With ωB97M-V//r2SCAN+rVV10, we obtain for an inhibitor layer of (3-aminopropyl)triethoxysilane (bound by APTES → SiC9H22NO3* + H*, opening a bond of the surface) on amorphous Si₃N₄ with surface densities of 4.3 NH₂ and 4.3 NH per nm² (1.16 nm² supercell) (remark: r2SCAN+rVV10 missed its lab check on layers' densities and losses; one patch of a glass that a learned potential made; sensitive to the site; the slab has a lower form; this layer may not form) a saturation coverage θ_sat (filled until no sites remain or further molecules gain over 0.5 eV less than the first) of 1.7 molecules per nm².

Calculations on 4H-SiC (P63mc) with Sn on 0.781% of the Si sites (3.8×10²⁰ cm⁻³) (periodic array of neutral dopants, site beside 4 C (hexagonal), at the undoped r2SCAN lattice, site symmetry 3m, no spin-orbit coupling) with LAK on r2SCAN geometries (remark: not checked against measurements; another form is close in energy, and other methods may prefer it) yield a CB velocity ratio (doped/undoped, corrected for zone folding, at the EF expected for 1 e⁻ per dopant) of 0.99, an unfolded conduction-band spectral weight at the Fermi level expected for one electron per dopant of 99 %, a site-projected CB weight on Sn (at the filling level for 1 electron/dopant) of 0.6 % and a contribution of the replaced host atom to the conduction band before doping, at the Fermi level for one electron per dopant of 0.6 %.

With transition-state theory on RPBE with rev-vdW-DF2's prefactor, we obtain for a single Cl adatom on bare tetragonal W2N(001), of the β-Mo2N type (remark: the same calculation in r2SCAN+rVV10 missed its lab check on barriers; the surface is metastable, as it has a lower form) a single-path hopping rate in the most favorable direction at 25 °C of 2.3e+09 s⁻¹, a single-path hopping rate in the most favorable direction at 100 °C of 1e+10 s⁻¹, a single-path hopping rate in the most favorable direction at 250 °C of 5.8e+10 s⁻¹ and a single-path hopping rate in the most favorable direction at 400 °C of 1.5e+11 s⁻¹.

Calculations on gaseous SiFBr⁻ (doublet, anion of: bromofluorosilylene) with ωB97X-D3(BJ) yield an interatomic distance d(Si-F) of 1.675 angstrom, an interatomic distance d(Si-Br) of 2.427 angstrom and a Br–Si–F angle of 97 °.

With r2SCAN, we obtain for C at the Σ7 (0001) twist grain boundary in hcp Ru (one solute atom per 1.33 nm²) (remark: only its sign was checked against measurements) a solute-induced change in the work of separation per solute atom in the Rice-Wang model, lowest-energy site on either fracture surface (negative = embrittling) of -0.35 eV and a W_sep(segregated) − W_sep(clean), solute at the lowest-energy site on either fracture surface of -0.04 J/m2.

With r2SCAN, we obtain for interstitial C next to interstitial H in 4H-SiC in P63mc (4H polytype, charge +1, Cs symmetry, local vibrational mode: the highest of 6, mainly a stretch of C-H) an anharmonic fundamental frequency in the independent-mode approximation of 2796 1/cm, a first-overtone band position including anharmonicity of 5434 1/cm, an anharmonic v = 0 → 1 transition wavenumber on deuteration (H → D) of 2078 1/cm, a ν(H)/ν(D) (anharmonic) of 1.346 and an anharmonic frequency shift relative to the harmonic value of -5.3 %.

Calculations on dissociative ionization of gaseous GeHF₃ into GeHF₂ + F⁺ + 2 e⁻ by electron impact with B2GP-PLYP-D3(BJ)//ωB97X-D3(BJ) (remark: not checked against measurements) yield a thermodynamic threshold energy at 0 K of 22.84 eV.

Calculations on the second transition state in the aqueous cleavage of the Ge-Ge bond of GeH2F-GeH3 (a cluster model of germanium) by water (3 further explicit waters, in pure water, associative path; at this point: Ge-Ge breaks) with ωB97M-V/SMD//B3LYP-D4 yield a bond order (Wiberg) of the Ge–Ge linkage to the departing fragment of 0.17, an IAO atomic charge at the Ge centre of 1.19 e and an intrinsic atomic orbital (IAO) charge of the departing germanium of -0.35 e.

Calculations on the reaction O-[C2H5]* + MoO2Cl2 → O-MoO2Cl* + [C2H5]Cl at a full inhibitor layer of iodoethane (bound by EtI + H* → C2H5* + HI; 4.5 per nm²) on amorphous Al₂O₃ with 7.2×10¹⁴ OH/cm² (1.11 nm² supercell) with rev-vdW-DF2//r2SCAN+rVV10 (remark: not checked against measurements; one patch of a glass that a learned potential made; the slab has a lower form) yield a final-state energy with products adsorbed, relative to reactants at infinite separation of -0.85 eV and an energy of the separated products relative to the separated reactants of -0.96 eV.

Calculations on the reaction MoO2Cl* + H2 → MoHO2* + HCl on TiN(111), with a full layer of O in the places of the next N, and H on one O in three, carrying the product of O-H* + MoO2Cl2 → O-MoO2Cl* + HCl (0.93 nm² supercell) with r2SCAN+rVV10 (remark: not checked against measurements; a structure isn't fully relaxed) yield an apparent activation energy relative to the separated reactants of 1.60 eV, a final-state energy with products adsorbed, relative to reactants at infinite separation of 1.13 eV and a gaseous product desorption energy of 0.27 eV.

With r2SCAN on r2SCAN+rVV10 geometries, we obtain for one Ne atom in C₉₆H₅₄ model of a-C:H at 36 at% H (bottleneck of a single cell, C27 ring, center 1.46 Å from nearest unperturbed host atom, min. contact Ne–H 1.97 Å) (remark: not checked against measurements; the glass is a bond-switching model) a bottleneck energy of the easiest permeation path through the glass, relative to the permeant in vacuum of 0.89 eV and an overall diffusion barrier along the optimal minimum-energy path (MEP) through the glass, referenced to the lowest-energy site of 0.85 eV.

With r2SCAN+rVV10//rev-vdW-DF2, we obtain for Mo(111) slab with a CH₃ adsorbate layer (surface cell area 1.2 nm²) (remark: at best metastable in rev-vdW-DF2) an E_ads per adsorbate at 11.6 nm⁻² (average, negative = bound) of -1.79 eV.

With r2SCAN+rVV10, we obtain for the reaction H2(g) + Cl* → H* + HCl(g) (exchange with a surface group; the molecule's H atom bonds to the surface group's Cl atom, and the rest of the molecule stays on the surface) at a surface Ga atom at the trench's edge on β2(2×4) reconstruction of otherwise bare GaAs(001) (neighbouring As site occupied by H, cell area 2.55 nm²) (remark: not checked against measurements) an Ea (relative to the adsorbed state) of 1.50 eV, a TS energy vs. separated reactants of 1.39 eV, a reverse activation energy from the adsorbed products of 0.83 eV and an overall energy barrier including desorption (largest rise from any state to a later one) of 1.50 eV.

With ωB97M-V//ωB97X-D3(BJ), we obtain for gaseous ScF2 (name: scandium difluoride) an E(cation, optimized) − E(cation, neutral geometry) of -0.17 eV and a ΔE for anion relaxation from the neutral equilibrium structure of -0.02 eV.

With r2SCAN+rVV10, we obtain for a freestanding (001)-oriented ZrO₂ thin film 6 cation layers thick, cut from the ferroelectric orthorhombic Pca2_1 phase (polar c axis, 1×2 cell, 2 OH⁻ on the P+ face, 2 H⁺ on the P− face and 1 Ge_Zr per 53 Å², Ge in the P+ surface cation layer) (remark: not checked against measurements; sensitive to the arrangement of H) a doping-induced change in the vacuum level difference (positive polar surface minus negative polar surface) of -0.09 eV.

With r2SCAN, we obtain for an O atom (bonded to 1 In and 2 Ga; 2.82 Å from the defect) at an O vacancy (charge +2; the missing O was bonded to 1 In and 2 Ga; nearest metals In at 2.1 Å, Ga at 2.3 Å, Ga at 2.5 Å, Ga at 2.6 Å and Ga at 3.5 Å) in amorphous phase of In-Ga-Zn-O with 2:3:1 cation stoichiometry (remark: such values missed their lab check; a learned potential made the glass; the sign means little, as η is near 1) a ¹⁷O quadrupolar coupling constant C_Q of 5.52 MHz and an electric field gradient asymmetry parameter of 0.98.

With CCSD(T)//ωB97X-D3(BJ), we obtain for the PH₃⁺ + Pt(CO)₂ + 2e⁻ fragmentation channel of gas-phase Pt(CO)₂(PH₃) under electron impact (remark: not checked against measurements) a thermodynamic threshold energy at 0 K of 10.62 eV.

Calculations on *HCHO → *CH₂ + *O over Co(0001) with harmonic transition-state theory on rev-vdW-DF2 (remark: this method missed its lab check on barriers) yield a log10 of the forward rate constant in s⁻¹ at 200 °C of 6.4, a log10 of the forward rate constant in s⁻¹ at 300 °C of 7.6, a log10 of the forward rate constant in s⁻¹ at 400 °C of 8.4, a 300 °C reverse rate constant per site at unit coverages, log10(k/s⁻¹) of 0.7 and a log10 of the fraction of gas-phase collisions with the surface that lead to reaction at 300 °C of -0.4.

Calculations on the reaction O-H* + Ru(PhEt)(Et-chd) → O-Ru(Et-chd)(PhEt·H)* (Ru(PhEt)(Et-chd) = (1-ethyl-1,4-cyclohexadiene)(ethylbenzene)ruthenium) on amorphous TiO₂ with 4.1×10¹⁴ OH/cm² (1.46 nm² supercell) with HSE06-D3(BJ)//r2SCAN+rVV10 (remark: r2SCAN+rVV10 missed its lab check on barriers; a higher saddle may lie on the way; a lower path may exist; crowded by its periodic images; one patch of a glass that a learned potential made; the saddle covers only part of the step) yield an activation energy Ea referenced to the adsorbed state of 1.37 eV.

Calculations on the gas-phase dissociative electron attachment e⁻ + SiMe3(NCO) → SiMe2(NCO) + CH3⁻ with B2GP-PLYP-D3(BJ)//ωB97X-D3(BJ) (remark: not checked against measurements) yield a thermodynamic threshold energy at 0 K of 3.94 eV.

Calculations on substitutional Sc (W site) at the 1/2⟨111⟩ dislocation of screw character in tungsten in Im3̄m (b = 1/2⟨111⟩, ξ ∥ ⟨111⟩, defect repeated periodically every 8.2 Å along the line) with PBEsol yield a shortest interatomic distance to Sc at the core of 2.71 angstrom, a Löwdin atomic charge of Sc at the dislocation core of 0.17 e, a distance r from the core center, most stable site of 1.5 angstrom and a ΔV/V (Voronoi) of its most favorable site in the clean core of 3.4 %.

With r2SCAN+rVV10, we obtain for a full inhibitor layer of (dimethylamino)trimethylsilane (bound by SiMe3(NMe2) → SiC5H14N* + H*) on CoSi₂(111) (bare, Si-Co-Si termination) (inhibitor coverage 2.7 nm⁻² (molecules), 1.10 nm² cell) (remark: this method missed its lab check on layers' densities and losses) a mean ΔE_rxn per molecule of -0.90 eV and a reaction energy for re-adsorption of the most weakly bound molecule of -0.67 eV.

With scalar-relativistic r2SCAN, we obtain for the isolated neutral Ne–Au diatomic system (lowest state found, V(r)/(Z_1Z_2e²/4πε_0r)) (remark: not checked against measurements) an interatomic screening function at 2 Å separation of 0.000206, an interatomic screening function at 2.2 Å separation of 0.000105, an interatomic screening function at 2.4 Å separation of 5.12e-05, an interatomic screening function at 2.6 Å separation of 2.24e-05 and an interatomic screening function at 2.8 Å separation of 7.23e-06.

With CCSD(T)//ωB97X-D3(BJ), we obtain for dissociative electron attachment to gas-phase BOCl yielding BCl⁻ + O (remark: not checked against measurements) a thermodynamic threshold energy at 0 K of 8.19 eV.

With PBE0-D3(BJ)/SMD//B3LYP-D4 with no outer waters and a literature proton hydration energy, we obtain for the aqueous half-reaction [MoF5(H2O)] + e⁻ ⇌ [MoF5(H2O)]⁻ (remark: the same calculation in ωB97M-V/SMD missed its lab check; the method's mean absolute error on like measurements is 0.38 V) an E° vs SHE of 0.87 V.

With B2GP-PLYP-D3(BJ)//ωB97X-D3(BJ), we obtain for gaseous AsMe2 (name: dimethylarsenic) an adiabatic ionization energy of 7.83 eV.

Calculations on C on O's site next to interstitial H in monoclinic HfO2 in P21/c (charge +1, at a 3-fold site of O, C1 symmetry, atom: the defect's C, with 1 H, 1 O and 3 Hf as neighbours) with r2SCAN yield an on-site IFC along the stiffest principal axis (rest of the lattice fixed) of 41.9 eV/Å², an on-site force constant along the intermediate principal axis (all other atoms fixed) of 25.8 eV/Å² and a self-force constant along the softest principal axis with the rest of the lattice frozen of 11.0 eV/Å².

With r2SCAN, we obtain for an O vacancy holding two H (charge +1; as one H on metal and a hydroxyl; the missing O was bonded to 2 In and 1 Ga; nearest metals Ga at 1.9 Å, In at 2.4 Å, In at 2.5 Å, Zn at 3.2 Å and Zn at 3.7 Å) in amorphous phase of In-Ga-Zn-O with 5:1:6 cation stoichiometry (remark: not checked against measurements; a learned potential made the glass; this form is never the stable one in HSE06) an In, Ga and H hyperfine-induced ESR width (SD of the full spectrum about its centre) of 664.6 mT, an RMS field spread σB of the whole In, Ga and H EPR hyperfine pattern about its center of gravity (largest single-nucleus contribution excluded) of 16.4 mT and a fractional spin participation ratio in a supercell of approximately 160 atoms of 0.026.

Calculations on an O atom (bonded to 2 Ga and 1 Zn; 3.11 Å from the defect) at an O vacancy holding one H (charge -1; as H on metal; the missing O was bonded to 2 Ga and 1 Zn; nearest metals Ga at 1.8 Å, Zn at 2.0 Å, Ga at 2.4 Å, Zn at 2.5 Å and Zn at 3.1 Å) in amorphous phase of In-Ga-Zn-O with 1:3:6 cation stoichiometry with r2SCAN (remark: not checked against measurements; a learned potential made the glass; it may ionize in a larger cell; metals trap two of the electrons, and in HSE06 such forms are almost never as stable as charge +1; without the cell's charged background, about 0.2 eV higher per unit of positive charge; with the core hole its sign may differ) yield an O 1s XPS binding energy shift (initial-state approximation) referenced to the mean of all O sites in the defect-free film of 0.03 eV and an initial-state contribution to the O 1s binding energy shift, referenced to the same atom with no defect present of -0.01 eV.

Calculations on the aqueous SiH₃-F + H2O reaction (Si-F cleavage) (model with 3 extra explicit waters, reacting associatively in pure water) with PBE0-D3(BJ)/SMD//B3LYP-D4 (remark: this method missed its lab check; no saddle was found, so a constrained structure stands in for it; in ωB97M-V/SMD it lies below a neighboring minimum, so is no barrier from that side) yield a Gibbs free energy of the first transition state (Si-O bond formation) relative to the separated reactants at 25 °C of 19.4 kJ/mol.

With transition-state theory on r2SCAN+rVV10, we obtain for the reaction MoO2Cl2 → MoO2Cl* + Cl* at a full inhibitor layer of acetic acid (bound by AcOH + OH* → C2H3O2* + H2O; 5.7 per nm²) on wz-CoO(0001) with 5.7 bridging OH nm⁻², as a model of the native oxide on cobalt (supercell area 1.40 nm², p_gas = 10 Pa) (remark: not checked against measurements; from a constrained structure, not a true saddle; its electronic state is in doubt; other bonds change too; the product can fall back, so it assumes a further step that takes 1 s; with estimated vibrations) a log10 of the net rate per site in s⁻¹ at 250 °C, ignoring competing reactions of -15.5, a log10 of the net rate per site in s⁻¹ at 400 °C, ignoring competing reactions of -14.9 and a log10 of the net rate per site in s⁻¹ at 550 °C, ignoring competing reactions of -14.6.

Calculations on the gas-phase dissociative ionization e⁻ + Mo(CO)(PMe3) → Mo(PMe3) + CO⁺ + 2 e⁻ with ωB97M-V//ωB97X-D3(BJ) (remark: not checked against measurements; a ground state's spin is unsure) yield a thermodynamic threshold energy at 0 K of 15.61 eV.